cubic CoSi$_2$ (space group No. 225), $\mathrm{Rh_{Si}}$ / GGA-PBEsol (remark: not checked against measurements) / formation energy relative to that of Rh's most stable site (extreme Co-rich limit, where a native defect costs no energy) 1.36 eV / formation energy relative to that of Rh's most stable site (extreme Si-rich limit, where a native defect costs no energy) 2.64 eV / formation energy relative to that of Rh's most stable site (chemical potentials midway between their two extremes) 2.00 eV
orthorhombic TiSi$_2$ (space group No. 70), $\mathrm{Rh_{Ti}}$, with a the shortest axis and c the longest / RPBE (remark: not checked against measurements) / formation energy relative to that of Rh's most stable site (extreme Ti-rich limit, where a native defect costs no energy) 0.52 eV / formation energy relative to that of Rh's most stable site (extreme Si-rich limit, where a native defect costs no energy) 0.00 eV / formation energy relative to that of Rh's most stable site (chemical potentials midway between their two extremes) 0.00 eV
cubic Al$_3$Sc (space group No. 221), $\mathrm{Rh_{Al}}$ / GGA-PBEsol (remark: not checked against measurements) / formation energy relative to that of Rh's most stable site (extreme Al-rich limit, where a native defect costs no energy) 0.38 eV / formation energy relative to that of Rh's most stable site (extreme Sc-rich limit, where a native defect costs no energy) 0.00 eV / formation energy relative to that of Rh's most stable site (chemical potentials midway between their two extremes) 0.00 eV
tetragonal CuAl$_2$ (space group No. 140), $\mathrm{Rh_{Cu}}$ / GGA-PBEsol (remark: not checked against measurements) / formation energy relative to that of Rh's most stable site (extreme Cu-rich limit, where a native defect costs no energy) 0.00 eV / formation energy relative to that of Rh's most stable site (extreme Al-rich limit, where a native defect costs no energy) 0.00 eV / formation energy relative to that of Rh's most stable site (chemical potentials midway between their two extremes) 0.00 eV